First-principles data

Within r2SCAN, Hf$_{0.5}$Zr$_{0.5}$O$_2$:Eu (Pca2₁, 6.25% cation-site substitution, 1.56% of O sites vacant for charge balance) (zero pressure, one Hf$_{15}$Zr$_{15}$Eu$_2$O$_{63}$ SQS) is found to have a one third of the trace of the static dielectric tensor at fixed strain of 23.9, a static dielectric constant along the long a axis at fixed strain of 20.6, a κ along b (static, fixed strain) of 25.3 and a polar-axis (c) static dielectric constant, strain-clamped of 25.8.

a single Ir adatom at a close-packed step of Rh(100) was studied in PBEsol (remark: the same calculation in r2SCAN+rVV10 missed its lab check on metal adatoms), where its adsorption energy at the base of the step, with respect to an isolated atom (negative means binding) equals -7.499 eV.

Within r2SCAN on r2SCAN+rVV10 geometries, intact adsorbed CpH on clean Ir(111) (coverage 0.98 × 10¹⁴ cm⁻²) is found to have a work function with the adsorbate present of 4.59 eV.

A Ga atom (neighbours O at 1.86, 1.87, 1.88, 1.94 and 2.35 Å; nearest metal Ga at 3.10 Å; 2.8 Å from the defect) at interstitial H (charge 0; as H on metal; nearest metals Ga at 2.0 Å, Ga at 2.7 Å, Ga at 2.8 Å, Ga at 3.0 Å and Ga at 3.1 Å) in amorphous In-Ga oxide (In:Ga = 1:2) was studied in r2SCAN (remark: a learned potential made the glass; this method's Ga and In couplings were 30 to 70% too small in two measured radicals; the isotropic part lacks core polarization; this form is never the stable one in HSE06), where its isotropic average Tr(A)/3 of the ⁶⁹Ga hyperfine tensor equals -18.3 MHz, its principal value of A(⁶⁹Ga) with the smallest magnitude equals -17.1 MHz, its intermediate-magnitude principal component of the gallium-69 hyperfine interaction equals -18.9 MHz and its largest-magnitude principal value of the ⁶⁹Ga hyperfine tensor equals -18.9 MHz.

Ni5Al3 (Cmmm) (0.2 at.% excess Al, with the a axis shorter than b) was studied in r2SCAN + dilute-defect thermodynamics (remark: this method missed its lab check on diffusion in compounds; a lower path may exist), where its Q$_{eff}$ ∥ b (300 °C, Al antisite-vacancy pair, formation + migration) equals 3.20 eV, its Q$_{eff}$ for b-axis diffusion via divacancies at 300 °C, E$_f$ + E$_m$ equals 3.99 eV and its effective activation energy for diffusion via Al interstitials along the b axis at 300 °C (formation + migration) equals 5.32 eV.

Within a collision-limit estimate on PBE0-D3(BJ) with Lindemann falloff, the gas-phase reaction SiH3OCH(CH2N(CH3)2)(CH3) → CH3N(CH2)CH3 + SiH3OCHCH3 (remark: not checked against measurements) is found to have a common logarithm of an upper bound to k in s⁻¹ at 300 °C, N$_2$ bath gas at 100 Pa of -7.1.

the gas-phase ion-pair formation e⁻ + InCl2(OH2) → InCl2⁻ + H2O⁺ + e⁻ was studied in B2GP-PLYP-D3(BJ)//ωB97X-D3(BJ) (remark: not checked against measurements), where its thermochemical threshold E$_{th}$(0 K) equals 9.72 eV.

CO/RuAl(100) adlayer system with Al termination (in-plane cell area 1.07 nm²) was studied in rev-vdW-DF2 (remark: not checked against measurements; lies above a mixture of thinner and denser layers in rev-vdW-DF2), where its E$_{ads}$ per adsorbate at 1.9 nm⁻² (average, negative = bound) equals -0.76 eV.

Within r2SCAN-D4/SMD//B3LYP-D4, the splitting of GeH$_3$-OH at its Ge-O bond by HF$_2$⁻ dissolved in water (3 extra explicit H2O, [etchant] = 1 M, associative pathway) (remark: this method missed its lab check; no saddle was found, so a constrained structure stands in for it) is found to have a free energy of TS1 (Ge–F formation with H transfer) relative to the isolated reactants at 25 °C of 55.6 kJ mol⁻¹ and a ΔG‡(TS2) with respect to the separated reactants for Ge–O bond scission at 25 °C of 29.2 kJ mol⁻¹.

interstitial H near the interface of Al2O3 on GaN(0001) (2.5 Å into the GaN from interface 1, the Ga face, (0001), of GaN against Al2O3, bonded to 1 N at charge +1, bonded to 2 Ga at charge -1) was studied in HSE06 (remark: one site in one model; a metastable level; this method missed its lab check), where its defect transition level (0/-1) above E$_V$ of GaN equals 1.76 eV, its E$_{CBM}$(GaN) − ε(0/-1) equals 1.45 eV, its ε(0/-1) − E$_{VBM}$, a-Al$_2$O$_3$ equals 2.16 eV and its (0/-1) charge transition level below the CBM of amorphous Al$_2$O$_3$ equals 3.28 eV.

A defect pair of interstitial N and an interstitial H atom in gallium nitride (charge 0, C1 symmetry, local vibrational mode: the 7th highest of 8, in a phonon gap) was studied in r2SCAN, where its angle between the c axis and the displacement of the defect N atom equals 72 degrees.

One H2 molecule in amorphous Ga2O3 (at one cell's lowest site, centred 2.41 Å from the nearest atom of the undisturbed glass, closest contact H to O 2.16 Å) was studied in rev-vdW-DF2 on r2SCAN+rVV10 geometries (remark: not checked against measurements; a learned potential made the glass; for the intact gas, which may also react with the glass), where its dissolution energy (referenced to the free gas, negative if favorable) equals 0.15 eV.

The mean line of the regular O atoms inside the amorphous HfO2 in a stack of Si$_{0.75}$Ge$_{0.25}$(001) channel strained to Si with HfO$_2$/SiO$_2$ as gate dielectric was studied in PBEsol on HSE06 geometries (remark: one small model of the interface; the alloy is an ordered stand-in), where its σ of the initial-state O 1s core-level shifts over atoms equals 0.23 eV.

Within r2SCAN+rVV10, the reaction O-H* + O-WF5* → (O)2WF4* + HF (later ligand exchange; following O-H* + WF6 → O-WF5* + HF; the grafted W is bonded to one O of the surface) on amorphous SiO$_2$ with an areal OH density of 4.1 groups/nm² (A = 1.45 nm² per surface cell) (remark: one patch of a glass that a learned potential made) is found to have a ZPE correction to E$_a$ of -0.04 eV and a zero-point vibrational energy (ZPVE) correction to the reaction energy for forming the separated products of -0.10 eV.

Within r2SCAN+rVV10, the etch step SF4(g) → F (on 1 Hf) + F (on 2 Hf) + SF2 (on 1 O) (SF4 breaking its S-F bond) on bare (001) surface of monoclinic HfO$_2$ (surface area of 1.06 nm² per cell) (remark: not checked against measurements; no saddle was found; the surface is metastable, as it has a lower form) is found to have an activation energy from the initial state of 0.00 eV.

HCN adsorbed on the bare (111) facet of Cu (coverage 1.14 × 10¹⁴ cm⁻², molecular state) was studied in r2SCAN+rVV10, where its deformation energy of the surface equals 0.17 eV, its energy cost of distorting the adsorbate from its free geometry to its adsorbed geometry equals 1.38 eV, its interaction energy of the deformed adsorbate and surface equals -2.21 eV, its ΔE$_c$,nl on adsorption (nonlocal dispersion term) equals -0.23 eV, its zero-point vibrational energy difference upon adsorption equals 0.03 eV and its top harmonic vibrational wavenumber of the adsorbate equals 3020 cm-1.